Calculations on a neutral Mg atom on Ga's site in 2×2-reconstructed GaN(0001) surface with N adatoms and H coverage (1.05 nm² simulation cell) with r2SCAN+rVV10 (remark: the polar slab has an unscreened field) yield a mean length of the Mg atom's bonds to the host (in the third atomic layer) of 2.13 Å and a mean length of the Mg atom's bonds to the host (in the fifth atomic layer) of 2.04 Å.